Calculated properties

When tetragonal LiAgGa₂S₄ (I-4) is calculated with AM05, the conduction-band effective mass is 0.23 m0.